Compound	Case	Method	Remark	log10 k_fwd (k_fwd in s⁻¹, adsorbed reactant) at 250 °C
methylated amorphous SiO₂ with 2.8 Si-CH₃/nm² and 1.4 OH/nm² (model of SiOCH)	reaction AcOH → OAc* + H* (by O-H scission, opening one of the surface's Si-O bonds; AcOH = acetic acid), 1.45 nm² slab cell, gas phase at 10 Pa	transition-state theory on rev-vdW-DF2//r2SCAN+rVV10	this method missed its lab check on sticking probabilities; a lower, reacted state exists; one patch of a glass that a learned potential made; the slab may have a lower form; with estimated vibrations	-3.4